First-principles data

formula & case & functional & remark & total spin magnetic moment of the cell [μB] & largest local spin magnetic moment μ$_{spin}$ [μB] \\
\hline
pyrochlore indium germanate & $\mathrm{Pb_{In}}$, 1 in every 8 substituted & AM05 & doubtful & 0.111 & 0.029 \\